Relaxed structures from a DFT study of interstitial Si at the Si core of the Lomer edge dislocation in SiC (F-43m)

They can include metastable forms and reference structures, such as a clean host or a free molecule. Learned potentials proposed many of the starting structures, and made any amorphous part.

The defect in the dipole's cell (C280Si281, charge +2), relaxed in r2SCAN:
561
Lattice="15.3561 -15.482 -1.5404 15.3562 15.482 1.5401 0 0 12.3218" pbc="T T T"
Si 15.253 -13.833 -0.004
C 16.897 -12.731 -0.007
C 13.884 -12.649 -0.002
Si 15.741 -9.392 0
Si 18.83 -9.447 0
Si 12.733 -9.311 0
Si 9.73 -9.2 -0.001
C 20.447 -8.374 0.003
C 14.273 -8.255 0
C 17.317 -8.31 -0.001
C 8.192 -8.181 -0.002
C 11.269 -8.194 0
Si 6.647 -5.156 -0.004
Si 9.725 -5.148 0
Si 12.733 -5.055 0.002
Si 15.741 -4.99 0.002
Si 18.832 -4.957 0.002
Si 21.971 -4.888 0.004
Si 25.116 -4.885 0.006
C 8.183 -4.155 -0.003
C 5.167 -4.056 -0.009
C 11.187 -4.029 0.003
C 14.171 -3.901 0.004
C 17.227 -3.867 0.002
C 20.348 -3.8 0.003
C 26.734 -3.8 0.003
C 23.541 -3.702 0.003
Si 6.859 -1.054 -0.013
Si 9.416 -0.972 0.023
Si 3.916 -0.842 -0.042
Si 12.283 -0.682 0.013
Si 1.012 -0.624 -0.003
Si 15.299 -0.588 0.004
Si 18.383 -0.52 0.002
Si 28.678 -0.53 -0.001
Si 21.56 -0.367 0.001
Si 25.515 -0.369 0.001
Si 7.846 1.485 0.379
Si 5.792 1.22 1.413
C 15.029 -14.917 1.537
Si 14.059 -11.562 1.539
Si 17.1 -11.637 1.536
C 18.758 -10.576 1.532
C 15.654 -10.486 1.539
C 12.671 -10.365 1.54
Si 8.191 -7.173 1.538
Si 11.271 -7.175 1.54
Si 14.285 -7.187 1.541
Si 17.329 -7.197 1.541
Si 20.445 -7.217 1.544
C 6.645 -6.161 1.536
C 9.734 -6.158 1.539
C 12.774 -6.101 1.541
C 15.792 -6.082 1.542
C 18.876 -6.088 1.542
C 21.994 -6.049 1.545
Si 8.178 -3.154 1.529
Si 5.215 -3.029 1.532
Si 11.123 -2.986 1.539
Si 14.063 -2.823 1.547
Si 17.117 -2.766 1.544
Si 20.268 -2.674 1.543
Si 26.808 -2.676 1.544
Si 23.539 -2.544 1.544
C 6.749 -2.032 1.527
C 9.576 -1.991 1.534
C 3.844 -1.823 1.543
C 15.488 -1.674 1.545
C 18.578 -1.618 1.543
C 28.493 -1.625 1.541
C 21.78 -1.486 1.542
C 25.299 -1.487 1.542
Si 2.914 1.559 1.531
Si 16.473 1.663 1.543
Si 19.465 1.759 1.541
Si 27.623 1.756 1.539
Si 22.261 2.088 1.54
Si 24.829 2.087 1.54
C 4.624 2.623 1.52
C 8.781 2.58 1.504
C 14.852 2.767 1.545
C 17.856 2.835 1.541
C 20.716 3.056 1.54
C 26.377 3.055 1.539
C 23.547 3.327 1.539
Si 16.011 6.094 1.543
Si 19.01 6.17 1.539
Si 22.011 6.282 1.538
C 14.445 7.19 1.545
C 17.473 7.228 1.539
C 20.473 7.287 1.537
Si 18.981 10.403 1.534
Si 12.898 10.528 1.544
Si 15.975 10.475 1.539
C 17.533 11.55 1.533
C 14.493 11.608 1.54
Si 23.552 -7.211 1.552
C 12.465 -1.752 1.551
Si 10.42 1.516 1.569
Si 13.445 1.61 1.55
C 11.808 2.695 1.554
Si 6.65 5.938 1.554
Si 9.823 6.009 1.575
Si 12.948 6.06 1.552
C 8.213 7.108 1.552
C 11.344 7.16 1.558
Si 15.288 -13.828 3.077
C 13.904 -12.651 3.079
C 16.949 -12.732 3.075
Si 18.826 -9.453 3.076
Si 15.741 -9.393 3.079
Si 12.733 -9.311 3.08
Si 9.73 -9.2 3.08
C 20.443 -8.382 3.077
C 14.273 -8.256 3.081
C 17.315 -8.312 3.079
C 8.192 -8.182 3.079
C 11.269 -8.194 3.08
Si 6.652 -5.15 3.075
Si 9.725 -5.143 3.076
Si 12.733 -5.054 3.079
Si 15.741 -4.99 3.083
Si 18.832 -4.959 3.083
Si 21.97 -4.89 3.085
Si 25.115 -4.886 3.088
C 5.174 -4.053 3.073
C 8.186 -4.147 3.069
C 11.188 -4.027 3.076
C 14.173 -3.902 3.085
C 17.228 -3.867 3.084
C 20.348 -3.801 3.084
C 26.736 -3.799 3.085
C 23.541 -3.703 3.085
Si 7.009 -1.024 3.069
Si 9.341 -0.977 3.08
Si 4.091 -0.727 3.076
Si 12.243 -0.669 3.093
Si 1.07 -0.608 3.077
Si 15.287 -0.586 3.086
Si 18.379 -0.52 3.083
Si 28.7 -0.526 3.08
Si 21.56 -0.367 3.082
Si 25.522 -0.369 3.081
C 5.787 0.325 3.054
C 10.537 0.402 3.086
C 2.737 0.487 3.074
C 13.624 0.517 3.087
C 16.697 0.574 3.083
C 19.78 0.671 3.082
C 27.306 0.67 3.08
C 22.729 1.07 3.08
C 24.36 1.07 3.08
Si 8.311 3.581 3.097
Si 4.889 3.731 3.068
Si 11.552 3.786 3.099
Si 14.657 3.858 3.086
Si 17.685 3.922 3.081
Si 20.623 4.105 3.08
Si 26.474 4.105 3.08
Si 23.548 4.291 3.08
C 6.629 4.726 3.058
C 9.847 4.813 3.099
C 13.024 4.945 3.093
C 16.099 5.004 3.084
C 19.072 5.118 3.08
C 22.023 5.279 3.079
C 25.075 5.279 3.08
Si 11.313 8.292 3.098
Si 14.413 8.291 3.087
Si 17.449 8.288 3.08
Si 20.465 8.302 3.078
C 9.746 9.44 3.089
C 12.869 9.409 3.09
C 15.941 9.395 3.083
C 18.956 9.369 3.077
Si 17.622 12.611 3.085
Si 14.592 12.703 3.083
C 16.211 13.781 3.081
C 15.047 -14.913 4.618
Si 14.062 -11.562 4.619
Si 17.108 -11.636 4.616
C 18.754 -10.573 4.617
C 15.656 -10.488 4.619
C 12.673 -10.366 4.62
Si 8.193 -7.171 4.618
Si 11.271 -7.172 4.619
Si 14.284 -7.185 4.62
Si 17.328 -7.198 4.62
Si 20.444 -7.224 4.622
Si 23.545 -7.223 4.628
C 6.648 -6.16 4.615
C 9.734 -6.154 4.617
C 12.773 -6.099 4.62
C 15.792 -6.083 4.622
C 18.877 -6.092 4.622
C 21.992 -6.054 4.625
Si 8.19 -3.149 4.612
Si 5.242 -3.016 4.612
Si 11.126 -2.988 4.62
Si 14.058 -2.818 4.626
Si 17.115 -2.764 4.624
Si 20.267 -2.673 4.623
Si 26.815 -2.673 4.623
Si 23.54 -2.543 4.623
C 6.762 -2.034 4.606
C 9.601 -2.008 4.61
C 3.898 -1.782 4.615
C 12.461 -1.748 4.628
C 15.484 -1.672 4.625
C 18.575 -1.617 4.623
C 28.509 -1.62 4.621
C 21.779 -1.485 4.623
C 25.305 -1.485 4.622
Si 6.188 1.42 4.584
Si 10.183 1.45 4.633
Si 3.011 1.581 4.611
Si 13.366 1.601 4.628
Si 16.445 1.662 4.623
Si 19.455 1.758 4.621
Si 27.636 1.757 4.62
Si 22.259 2.087 4.62
Si 24.832 2.087 4.62
C 8.232 2.397 4.616
C 4.756 2.64 4.609
C 11.634 2.666 4.63
C 14.792 2.763 4.625
C 17.834 2.834 4.622
C 20.71 3.054 4.62
C 26.383 3.054 4.62
C 23.547 3.326 4.62
Si 6.638 5.916 4.619
Si 9.783 5.956 4.641
Si 12.929 6.051 4.634
Si 16.001 6.091 4.624
Si 19.007 6.169 4.62
Si 22.01 6.281 4.619
C 8.197 7.091 4.626
C 11.317 7.134 4.635
C 14.433 7.183 4.628
C 17.467 7.224 4.62
C 20.471 7.285 4.618
Si 18.988 10.407 4.617
Si 12.9 10.529 4.629
Si 15.98 10.478 4.625
C 14.498 11.61 4.625
C 17.541 11.552 4.626
C 5.176 -4.056 6.148
Si 7.033 -1.03 6.149
Si 4.146 -0.693 6.143
C 5.877 0.372 6.138
Si 15.287 -13.828 6.158
C 13.903 -12.651 6.16
C 16.949 -12.732 6.158
Si 18.821 -9.45 6.158
Si 15.738 -9.392 6.159
Si 12.732 -9.31 6.16
Si 9.73 -9.199 6.159
C 20.438 -8.38 6.169
C 14.271 -8.254 6.161
C 17.313 -8.31 6.16
C 8.192 -8.18 6.158
C 11.268 -8.192 6.16
Si 6.655 -5.149 6.154
Si 9.728 -5.142 6.158
Si 12.734 -5.054 6.162
Si 15.74 -4.989 6.162
Si 18.832 -4.959 6.163
Si 21.969 -4.89 6.164
Si 25.115 -4.886 6.163
C 8.191 -4.149 6.154
C 11.193 -4.03 6.162
C 14.172 -3.901 6.164
C 17.227 -3.867 6.163
C 20.347 -3.801 6.163
C 26.738 -3.798 6.162
C 23.541 -3.703 6.163
Si 9.337 -1.01 6.163
Si 12.22 -0.668 6.169
Si 1.094 -0.598 6.156
Si 15.274 -0.584 6.165
Si 18.373 -0.519 6.163
Si 28.71 -0.523 6.16
Si 21.558 -0.366 6.162
Si 25.526 -0.368 6.161
C 10.496 0.39 6.173
C 2.775 0.501 6.154
C 13.599 0.519 6.167
C 16.684 0.576 6.164
C 19.774 0.672 6.162
C 27.314 0.671 6.16
C 22.728 1.07 6.161
C 24.361 1.07 6.161
Si 8.199 3.567 6.176
Si 4.894 3.751 6.153
Si 11.494 3.767 6.172
Si 14.63 3.855 6.165
Si 17.674 3.922 6.162
Si 20.618 4.104 6.16
Si 26.475 4.105 6.16
Si 23.547 4.291 6.16
C 6.6 4.754 6.167
C 9.791 4.771 6.176
C 12.989 4.925 6.168
C 16.083 4.998 6.162
C 19.066 5.115 6.16
C 22.02 5.277 6.159
C 25.075 5.278 6.16
Si 11.299 8.276 6.172
Si 14.408 8.287 6.166
Si 17.448 8.287 6.159
Si 20.467 8.303 6.157
C 9.74 9.433 6.168
C 12.861 9.401 6.168
C 15.939 9.392 6.162
C 18.957 9.367 6.155
Si 17.659 12.639 6.158
Si 14.611 12.712 6.161
C 16.241 13.797 6.159
C 15.028 -14.918 7.697
Si 14.057 -11.561 7.699
Si 17.098 -11.634 7.694
C 18.749 -10.57 7.7
C 15.652 -10.486 7.699
C 12.67 -10.365 7.7
Si 8.193 -7.171 7.698
Si 11.27 -7.172 7.701
Si 14.283 -7.184 7.702
Si 17.327 -7.196 7.701
Si 20.443 -7.218 7.705
Si 23.549 -7.212 7.704
C 6.649 -6.159 7.696
C 9.734 -6.153 7.701
C 12.772 -6.097 7.705
C 15.791 -6.082 7.702
C 18.876 -6.089 7.704
C 21.993 -6.05 7.704
Si 8.188 -3.155 7.697
Si 5.24 -3.024 7.684
Si 11.124 -2.991 7.706
Si 14.055 -2.818 7.704
Si 17.113 -2.764 7.703
Si 20.266 -2.673 7.703
Si 26.814 -2.674 7.701
Si 23.539 -2.544 7.703
C 6.757 -2.043 7.687
C 9.599 -2.015 7.711
C 3.893 -1.792 7.668
C 12.456 -1.747 7.708
C 15.481 -1.671 7.704
C 18.573 -1.616 7.703
C 28.507 -1.621 7.699
C 21.778 -1.485 7.702
C 25.304 -1.486 7.701
Si 6.195 1.427 7.681
Si 10.174 1.445 7.716
Si 3.01 1.582 7.692
Si 13.358 1.601 7.707
Si 16.44 1.662 7.704
Si 19.452 1.759 7.702
Si 27.635 1.757 7.7
Si 22.258 2.087 7.701
Si 24.831 2.087 7.701
C 8.196 2.386 7.746
C 4.755 2.642 7.698
C 11.621 2.662 7.714
C 14.785 2.762 7.706
C 17.831 2.834 7.702
C 20.708 3.053 7.7
C 26.382 3.053 7.7
C 23.546 3.326 7.7
Si 6.63 5.92 7.71
Si 9.761 5.934 7.713
Si 12.918 6.042 7.705
Si 15.997 6.089 7.701
Si 19.005 6.169 7.699
Si 22.01 6.282 7.699
C 8.19 7.087 7.713
C 11.304 7.119 7.711
C 14.425 7.176 7.702
C 17.465 7.222 7.698
C 20.471 7.285 7.697
Si 18.993 10.408 7.692
Si 12.903 10.531 7.701
Si 15.985 10.481 7.696
C 14.504 11.613 7.698
C 17.55 11.559 7.691
Si 15.249 -13.837 9.24
C 16.903 -12.726 9.237
C 13.885 -12.648 9.239
Si 15.739 -9.391 9.239
Si 18.827 -9.445 9.24
Si 12.732 -9.31 9.24
Si 9.73 -9.199 9.24
C 20.446 -8.375 9.248
C 14.272 -8.254 9.241
C 17.315 -8.309 9.241
C 8.192 -8.18 9.238
C 11.268 -8.193 9.24
Si 6.653 -5.152 9.236
Si 9.725 -5.143 9.243
Si 12.731 -5.052 9.248
Si 15.74 -4.989 9.242
Si 18.831 -4.957 9.243
Si 21.97 -4.888 9.244
Si 25.116 -4.885 9.243
C 5.173 -4.058 9.228
C 8.187 -4.147 9.244
C 14.171 -3.901 9.244
C 17.226 -3.867 9.243
C 20.347 -3.8 9.243
C 26.735 -3.799 9.241
C 23.541 -3.702 9.243
Si 7.011 -1.043 9.22
Si 9.329 -0.99 9.24
Si 4.065 -0.759 9.206
Si 12.23 -0.671 9.248
Si 1.06 -0.616 9.234
Si 15.28 -0.586 9.244
Si 18.375 -0.52 9.243
Si 28.696 -0.528 9.24
Si 21.558 -0.367 9.242
Si 25.521 -0.369 9.241
C 5.795 0.315 9.187
C 2.736 0.481 9.229
C 13.606 0.519 9.249
C 16.688 0.575 9.244
C 19.775 0.672 9.242
C 27.305 0.67 9.24
C 22.726 1.07 9.241
C 24.358 1.07 9.241
Si 4.88 3.751 9.229
Si 14.64 3.856 9.245
Si 17.678 3.922 9.242
Si 20.62 4.105 9.24
Si 26.473 4.105 9.24
Si 23.547 4.291 9.24
C 12.999 4.931 9.247
C 16.088 5 9.242
C 19.068 5.117 9.239
C 22.021 5.278 9.239
C 25.073 5.279 9.24
Si 11.31 8.29 9.237
Si 14.41 8.288 9.236
Si 17.449 8.287 9.236
Si 20.468 8.303 9.236
C 9.744 9.438 9.243
C 12.867 9.408 9.236
C 15.939 9.39 9.231
C 18.959 9.367 9.232
Si 17.652 12.63 9.224
Si 14.607 12.709 9.237
C 16.238 13.793 9.232
C 11.185 -4.024 9.254
C 10.505 0.399 9.265
Si 8.21 3.549 9.287
Si 11.514 3.769 9.251
C 6.602 4.733 9.279
C 9.798 4.766 9.277
C 3.822 -1.85 10.729
C 14.989 -14.923 10.778
Si 14.055 -11.561 10.781
Si 17.093 -11.635 10.781
C 18.761 -10.567 10.777
C 15.652 -10.483 10.779
C 12.67 -10.364 10.78
Si 8.191 -7.173 10.779
Si 11.271 -7.175 10.781
Si 14.285 -7.186 10.782
Si 17.329 -7.195 10.782
Si 20.446 -7.215 10.786
Si 23.555 -7.207 10.789
C 6.645 -6.161 10.777
C 9.734 -6.157 10.781
C 12.773 -6.101 10.784
C 15.792 -6.082 10.783
C 18.877 -6.087 10.784
C 21.995 -6.048 10.786
Si 8.179 -3.157 10.787
Si 5.21 -3.035 10.767
Si 11.118 -2.981 10.795
Si 14.06 -2.823 10.784
Si 17.116 -2.765 10.783
Si 20.267 -2.673 10.783
Si 26.806 -2.676 10.782
Si 23.538 -2.544 10.784
C 6.749 -2.039 10.768
C 9.567 -1.979 10.805
C 12.46 -1.749 10.789
C 15.485 -1.673 10.784
C 18.576 -1.617 10.783
C 28.491 -1.625 10.78
C 21.779 -1.485 10.783
C 25.298 -1.487 10.782
Si 5.7 1.198 10.757
Si 2.886 1.534 10.782
Si 10.314 1.458 10.816
Si 13.405 1.601 10.79
Si 16.459 1.661 10.785
Si 19.459 1.758 10.782
Si 27.621 1.755 10.781
Si 22.258 2.088 10.781
Si 24.828 2.086 10.781
C 4.665 2.653 10.781
C 11.705 2.68 10.799
C 14.817 2.766 10.787
C 17.843 2.835 10.782
C 20.711 3.055 10.781
C 26.376 3.055 10.78
C 23.545 3.327 10.781
Si 6.645 5.936 10.794
Si 9.815 6.006 10.771
Si 12.941 6.058 10.78
Si 16.007 6.093 10.78
Si 19.009 6.17 10.779
Si 22.011 6.282 10.779
C 8.207 7.105 10.787
C 11.339 7.158 10.773
C 14.441 7.187 10.779
C 17.471 7.226 10.777
C 20.473 7.287 10.777
Si 18.986 10.403 10.771
Si 12.899 10.528 10.779
Si 15.975 10.472 10.768
C 17.533 11.542 10.756
C 14.496 11.608 10.776
C 8.482 2.406 11.007
C 5.486 0.139 12.235
C 2.645 0.456 12.317
C 13.646 0.518 12.33
C 16.706 0.573 12.325
C 19.783 0.671 12.323
C 27.29 0.669 12.321
C 22.726 1.071 12.322
C 24.355 1.07 12.322
Si 4.885 3.74 12.333
Si 11.596 3.797 12.336
Si 14.673 3.86 12.327
Si 17.692 3.923 12.323
Si 20.625 4.106 12.321
Si 26.472 4.106 12.321
Si 23.548 4.291 12.321
C 6.669 4.756 12.343
C 9.941 4.922 12.324
C 13.049 4.955 12.326
C 16.109 5.007 12.322
C 19.076 5.119 12.32
C 22.024 5.28 12.32
C 25.074 5.28 12.32
Si 11.314 8.293 12.326
Si 14.414 8.291 12.321
Si 17.449 8.288 12.318
Si 20.465 8.302 12.317
C 9.748 9.441 12.326
C 12.87 9.409 12.323
C 15.941 9.395 12.317
C 18.956 9.369 12.315
Si 17.609 12.595 12.293
Si 14.589 12.701 12.317
C 16.208 13.779 12.313
C 10.6 0.4 12.351
Si 8.459 3.812 12.36
